Computed values

With HSE06 on r2SCAN+rVV10 geometries, we obtain for 12.5 cat% Y-doped polar orthorhombic HfO2 (Pca21) with charge-compensating vacancies on 3.12% of the oxygen sites and dopants sequentially filling neighboring cation layers perpendicular to the c axis (Hf28Y4O62 cell at zero stress, coherent polarization reversal in which polar layers become spacers and vice versa) (remark: a more distorted form of the stress-free polar phase is lower) a calculated electronic band gap (at the transition state) of 5.32 eV.